According to r²SCAN, Ca₂MgSe₃ [Immm, no. 71] has a formation energy per atom of -2.00 eV/atom.
According to r²SCAN, Ag5Au5Sn2 [C2/m] has a 400–700 nm absorption cross section per volume of a sphere in water in the small-particle limit of 20 μm²/μm³ and a 700–1350 nm absorption cross section per volume of a sphere in water in the small-particle limit of 2.6 μm²/μm³.